At the DFT-r2SCAN level, La2RhAuZn (P2_1/m) shows an interband ε2 (3 eV) of 15 and an interband ε2 (5 eV) of 7.1.
According to r²SCAN+rVV10, CuBrCl3 (P-1) has a quadrupole coupling size (Br) of 676 MHz and a highest NQR line (Br) of 342 MHz.
According to DFT-r2SCAN, NaCeIrH6 (F-43m) has an interband ε2 (0.5 eV) of 22, an interband ε2 (0.75 eV) of 6.0, an interband ε2 (1 eV) of 4.5, an interband ε2 (1.25 eV) of 5.6, an interband ε2 (1.5 eV) of 4.2 and an interband ε2 (2 eV) of 4.1.
At the DFT-r2SCAN level, LaY4Al (P4/mmm) shows a resistivity times mean free path along worst axis of 68.1 ×10⁻¹⁶ Ω m².